Calculations on Bi(Se) (site 2 of 3) in a sheet of Ni1 Se6 Ta2 (1 out of 18) with HSE06 (remark: doubtful) yield a workfunction of 5.12 eV.
With r²SCAN+D3(BJ), we obtain for the (110) surface of Zr5TaZn4 in P4/mmm (9.4 Å film) a workfunction of 4.03 eV.
Calculations on a film, in (100) orientation, of Co3 Ni4 Pt2 (~11 Å thick, indexed on the ordered crystal's axes, outermost Ni replaced by Ru) with HSE06 yield a workfunction of 4.30 eV.
With PBEsol+SOC, we obtain for a (100) slab of Fe1 Pd6 Zn5 in C2/m (6.5 Å thin film) a workfunction of 4.80 eV.
With HSE06, we obtain for a film, in (112̄0) orientation, of Ag1 Cu2 Ru1 (~8 Å thick, outermost Ag replaced by Mg) (remark: doubtful) a workfunction of 3.73 eV.
With TASK, we obtain for the (110) surface of Ta2Ir2AlSb in I-42d (8.6 Å film) a workfunction of 4.01 eV.
Calculations on a (101̄0) slab of La1 N2 V1 in P3₁21 (11.2 Å thin film) with LDA (remark: doubtful) yield a workfunction of 3.68 eV.
Calculations on a (112̄0) slab of Ag1 Au1 Ba1 Mg1 in R3m (7.1 Å thin film) with r²SCAN+SOC yield a workfunction of 3.04 eV.
With PBEsol, we obtain for a (100) slab of Ag2 Al1 in C2/c (10.6 Å thin film) a workfunction of 4.29 eV.
Calculations on a (100) slab of In2 S1 Se1 in P2/m (13.9 Å thin film) with PBEsol yield a workfunction of 5.30 eV.
Calculations on a (0001) slab of Ag2 Au2 Mg3 in R3̄m (6.7 Å thin film) with r²SCAN (remark: doubtful) yield a workfunction of 3.79 eV.
With HSE06+D3(BJ), we obtain for an ultrathin sheet of Nb1 S6 Sn2 in C2/m (2 layers thick) (remark: doubtful) a workfunction of 5.78 eV.
With PBEsol, we obtain for a (110) slab of Nb3 Ta2 Zr1 in P4/mmm (9.3 Å thin film) a workfunction of 4.55 eV.
With r²SCAN+D4, we obtain for a (112̄0) slab of Al2 Au2 Ba1 Mg1 in P3̄m1 (6.7 Å thin film) a workfunction of 3.63 eV.
With PBEsol, we obtain for a (100) slab of Ag4 Au1 In1 in C2/m (8.7 Å thin film) (remark: doubtful: the k-mesh, or the interpolation on it, may be too coarse) a workfunction of 4.36 eV.
Calculations on a (100) slab of Nb2 Te3 in C2/m (6.2 Å thin film) with LDA yield a workfunction of 4.75 eV.
Calculations on a (001) slab of Al5 S8 in F4̄3m (9.8 Å thin film) with r²SCAN+D3(BJ)-ATM yield a workfunction of 6.27 eV.
With MS0, we obtain for a (001) slab of Ir1 Rh1 in Pmmn (10.8 Å thin film) a workfunction of 4.44 eV.
Calculations on a neutral Sn vacancy (site 2 of 2) in a sheet of SnGeSe2 (32-atom cell) with vdW-DF-cx (remark: doubtful) yield a workfunction of 4.79 eV.
Calculations on the (100) surface of CaZn2GaSi in I-4m2 (4.0 Å film) with HSE06 yield a workfunction of 4.26 eV.
Calculations on a (101̄0) slab of Pd2 Rh1 Sn3 Y3 in P6̄2m (13.0 Å thin film) with LDA yield a workfunction of 3.07 eV.
With SG4, we obtain for a (100) slab of Au6 La5 Sr1 in Cmmm (7.9 Å thin film) a workfunction of 2.69 eV.
With HISS, we obtain for a (101) slab of MoSi2-type Au₂Al (12.4 Å thin film) (remark: doubtful) a workfunction of 4.70 eV.
Calculations on the (001) surface of LaCo4B4 in P42/n (3.8 Å film) with r²SCAN yield a workfunction of 4.27 eV.